Formula	Symmetry	Functional	Incompressibility [GPa]
Nb4BiSe	P4mm	r²SCAN	55